First-principles data

With DFT-PBEsol, we obtain for a neutral Al-on-Co antisite in CoAl11 [P-3m1] (48-atom cell, Co-rich) an energy of formation of 0.9 eV.
With LAK, we obtain for RhSb3Se8 [R-3m] a calculated band gap of 0.0 eV.
Calculations on a Sb-on-Fe substitution in L21 Co2FeAl (substituted fraction x = 1/8) with optB88-vdW yield a total spin moment per cell of 36.76 μ_B and a largest on-site spin moment of 2.740 μ_B.
Calculations on a Ru-on-Ga substitution in rhombohedral perovskite lanthanum gallate (substituted fraction x = 1/8) with r2SCAN+D3(BJ) yield a total spin moment per cell of 1 μ_B and a largest on-site spin moment of 0.666 μ_B.